Simulation summary

| Compound | Space group | Theory | Remark | Result |
|---|---|---|---|---|
| rhombohedral indium aluminum selenide InAlSe3 | #161 | GGA-PBEsol | doubtful: the gap is so narrow that the bands may be inverted | harmonic mean of the directional hole effective masses 0.497 m_e |
| tetragonal magnesium cadmium selenide MgCd4Se5 | #82 | r²SCAN | - | harmonic mean of the directional hole effective masses 0.315 m_e |
| In2GaAuO6 | P-1 | r²SCAN | doubtful | harmonic mean of the directional hole effective masses 2.336 m_e |
| Ca2Br7Cl | P1 | r²SCAN | - | harmonic mean of the directional hole effective masses 1.520 m_e; frequency of the highest optical mode at Γ in the computed cell 292.0 cm⁻¹; CaCl4–CaBr4 mixing energy (P-1 endmembers as reference) 25.68 meV per atom |
| orthorhombic Br4ICl3 | #44 | HSE06+D3(BJ) | doubtful: it relaxed to a cell whose proportions differ from the given one's by over 8% | harmonic mean of the directional hole effective masses 1.425 m_e; frequency of the highest optical mode at Γ in the computed cell 296.1 cm⁻¹; BrCl–BrI mixing energy (Cmcm endmembers as reference) -17.46 meV per atom |
| rhombohedral potassium silver antimonide K3Ag3Sb2 | #166 | LDA | - | harmonic mean of the directional hole effective masses 0.385 m_e |
| monoclinic Ga2ZnS2Te2 | #5 | r²SCAN | doubtful | harmonic mean of the directional hole effective masses 0.297 m_e |
| tetragonal sodium cadmium phosphate | #82 | GGA-PBEsol | doubtful | harmonic mean of the directional hole effective masses 4.388 m_e |
| monoclinic Ga3PAsSb | #8 | r²SCAN | - | harmonic mean of the directional hole effective masses 0.128 m_e |
| triclinic AlInAg2SeS3 | #1 | r²SCAN+D4 | - | harmonic mean of the directional hole effective masses 0.615 m_e |
| Pb4SSe2Te | R3m | GGA-PBEsol | doubtful | harmonic mean of the directional hole effective masses 0.104 m_e |
| rhombohedral radium gallium hydride RaGa2H6 | #160 | r²SCAN+SOC | doubtful | harmonic mean of the directional hole effective masses 1.312 m_e |
| tetragonal indium aluminum phosphide InAl4P5 | #82 | r²SCAN | - | harmonic mean of the directional hole effective masses 0.342 m_e |
| cubic Li4HF3 | #221 | r²SCAN | - | harmonic mean of the directional hole effective masses 2.107 m_e |
| Ag2SI4 | I4/m | r²SCAN | doubtful | harmonic mean of the directional hole effective masses 1.080 m_e |
| MgCdHg2S4 | Cm | GGA-PBEsol | - | harmonic mean of the directional hole effective masses 0.179 m_e; GH 16.52 GPa; isotropic Young's modulus in the Voigt–Reuss–Hill (VRH) scheme 45.37 GPa; Voigt-Reuss-Hill Poisson ratio ν_VRH 0.373; longitudinal acoustic velocity (polycrystalline average) 3.798 km/s |
| Si5GeSn4 | I-4m2 | SCAN | - | harmonic mean of the directional hole effective masses 0.111 m_e |
| monoclinic BiLu2SbO8 | #5 | r²SCAN | - | harmonic mean of the directional hole effective masses 3.322 m_e; frequency of the highest optical mode at Γ in the computed cell 704.7 cm⁻¹; LuBiO4–LuSbO4 mixing energy (C2/c endmembers as reference) 7.355 meV per atom |
| monoclinic CdGe2I6 | #12 | SCAN+rVV10 | - | harmonic mean of the directional hole effective masses 1.033 m_e |
| monoclinic TiZrHfMg3N6 | #5 | optPBE-vdW | - | harmonic mean of the directional hole effective masses 0.469 m_e; GH 136.2 GPa; isotropic Young's modulus in the Voigt–Reuss–Hill (VRH) scheme 329.1 GPa; frequency of the highest optical mode at Γ in the computed cell 656.7 cm⁻¹; Voigt-Reuss-Hill Poisson ratio ν_VRH 0.208; longitudinal acoustic velocity (polycrystalline average) 7.873 km/s |
| triclinic Cd2SiGePAs3 | #1 | LDA | doubtful: the gap is so narrow that the bands may be inverted | harmonic mean of the directional hole effective masses 0.059 m_e |
| NaCu2VSe4 | P-42m | mBEEF | doubtful | harmonic mean of the directional hole effective masses 0.707 m_e |
| In4Se5S | Pm | GGA-PBEsol | doubtful | harmonic mean of the directional hole effective masses 0.683 m_e |
| tetragonal GaLi2BS4 | #82 | r²SCAN | - | harmonic mean of the directional hole effective masses 0.579 m_e |
| cubic cesium barium iridium hydride CsBaIrH6 | #216 | rev-vdW-DF2 | doubtful | harmonic mean of the directional hole effective masses 7.793 m_e |
| SrHOI | P63mc | GGA-PBEsol | - | harmonic mean of the directional hole effective masses 0.797 m_e; GH 13.51 GPa; isotropic Young's modulus in the Voigt–Reuss–Hill (VRH) scheme 35.78 GPa; elastic stiffness coefficient c11 60.74 GPa; elastic stiffness coefficient c12 27.36 GPa |
| monoclinic Al2Li2SSe3 | #5 | TASK | doubtful | harmonic mean of the directional hole effective masses 0.780 m_e |
| tetragonal lithium barium scandium antimonide LiBaScSb2 | #119 | TASK | - | harmonic mean of the directional hole effective masses 0.511 m_e |
| monoclinic strontium calcium tin telluride Sr2CaSnTe4 | #10 | r²SCAN | - | harmonic mean of the directional hole effective masses 0.793 m_e |
| AsInO3 | Pna21 | r²SCAN | doubtful | harmonic mean of the directional hole effective masses 1.708 m_e |
| cubic intermetallic ZrOsIrAl | #216 | GGA-PBEsol | - | harmonic mean of the directional hole effective masses 0.128 m_e; GH 119.5 GPa; isotropic Young's modulus in the Voigt–Reuss–Hill (VRH) scheme 306.5 GPa; elastic stiffness coefficient c11 389.8 GPa; elastic stiffness coefficient c12 158.6 GPa |
| Ba4SSe3 | Cmmm | GGA-PBEsol | - | harmonic mean of the directional hole effective masses 0.477 m_e; GH 23.52 GPa; isotropic Young's modulus in the Voigt–Reuss–Hill (VRH) scheme 59.39 GPa; Voigt-Reuss-Hill Poisson ratio ν_VRH 0.263; longitudinal acoustic velocity (polycrystalline average) 3.838 km/s |